First-principles data

crystal & space group & functional & result \\
\hline
Co4Ti3As4 & Pm, No. 6 & r2SCAN & shortest Co–As distance 2.28 Å; shortest Ti–As distance 2.54 Å \\
TaNbPd & I4mm & r2SCAN & magnitude of the Nb quadrupole coupling constant 34.0 MHz; frequency of the uppermost Nb NQR line 5.66 MHz; EFG Vzz (Pd) -1.45 ×10²¹ V/m²; EFG asymmetry parameter η at the Pd site 0.00; magnitude of the Pd quadrupole coupling constant 23.1 MHz; frequency of the uppermost Pd NQR line 6.94 MHz \\
Li2Lu3Ge3 & Cmcm & r2SCAN & D(EF) 0.24 per eV per atom \\
Al4Ga2CuLa & P4/mmm, No. 123 & r2SCAN & reflectance dip wavelength 570 nm; reflectance at the dip minimum 52 % \\